Calculated properties

P42/nmc-phase ZrO₂ whose cation sites are 6.25% Al and whose O sites are 1.56% vacant, the vacancies compensating the dopant, clamped to the polar phase's (111) plane at -3% biaxial strain, in its own lowest orientation, one quasi-random Zr30Al2O63 cell; r2SCAN+rVV10; mean net Bader charge of Al: 2.59 e; mean net Bader charge of Zr: 2.69 e; mean net Bader charge of O: -1.36 e
P_Ti in TiSi₂(111) (C54 phase, Si-terminated, site depth 1.8 Å), axes a < b < c, P relaxes off the site; rev-vdW-DF2 (remark: the clean surface is partly reconstructed; metastable, as the impurity lies lower away from the site); Δz of P from the topmost clean-surface atoms (positive outward): -0.33 Å; distance of P from the ideal lattice position: 1.76 Å; P–Si nearest-neighbour distance: 2.21 Å; P–Ti nearest-neighbour distance: 2.46 Å; P Bader charge: -0.98 e; max. host atom displacement: 0.91 Å